{"compound": "cubic RuAl", "space_group": "Pm-3m", "system": "dissolved In, element-rich limits at μi = μi(pure element) or where a vacancy formation energy reaches zero, other compounds neglected", "method": "DFT (r2SCAN)", "remark": "this method missed its lab check; this route is in doubt", "equilibrium activation energy for diffusion by the Ru vacancy mechanism, relative to its most stable site (Ru-rich limit) [eV]": 4.23, "activation energy for Al-vacancy-mediated diffusion at equilibrium under Ru-rich conditions, referenced to the most stable site [eV]": 5.51, "activation energy for Ru-vacancy-mediated diffusion at equilibrium under Al-rich conditions, referenced to the most stable site [eV]": 2.50, "equilibrium activation energy for diffusion by the Al vacancy mechanism, relative to its most stable site (Al-rich limit) [eV]": 9.47}
{"compound": "tetragonal Ru₂Al₃", "space_group": "I4/mmm", "system": "dissolved Pd, element-rich limits at μi = μi(pure element) or where a vacancy formation energy reaches zero, other compounds neglected", "method": "DFT (r2SCAN)", "remark": "this method missed its lab check; this route is in doubt", "equilibrium activation energy for diffusion by the Ru vacancy mechanism, relative to its most stable site (Ru-rich limit) [eV]": 5.81, "activation energy for Al-vacancy-mediated diffusion at equilibrium under Ru-rich conditions, referenced to the most stable site [eV]": 3.72, "activation energy for Ru-vacancy-mediated diffusion at equilibrium under Al-rich conditions, referenced to the most stable site [eV]": 3.90, "equilibrium activation energy for diffusion by the Al vacancy mechanism, relative to its most stable site (Al-rich limit) [eV]": 8.19}